MgCrGaS4 in Imma, no. 74, neutral gallium on the chromium site (Ga_Cr), 28 atoms/cell
functional: DD-r²SCANH
calculated widest gap near the Fermi level: 2.168 eV
calculated gap between filled and empty levels: 2.168 eV
net spin moment of the cell: 9 μB
largest spin moment on one atom: 2.951 μB